amorphous InGaZnO4, O atom (bonded to 2 In and 1 Zn; to 2 In, 1 Ga and 1 Zn without the defect; 3.66 Å from the defect) at interstitial H (charge -1; as a hydroxyl; nearest metals Ga at 2.4 Å, In at 2.6 Å, Ga at 2.7 Å, Zn at 2.8 Å and In at 3.3 Å) / LAK on r2SCAN geometries (remark: such values missed their lab check; a learned potential made the glass; it may ionize in a larger cell; metals trap two of the electrons, and in HSE06 such forms are almost never as stable as charge +1) / C_Q (e²qQ/h) of ¹⁷O 4.11 MHz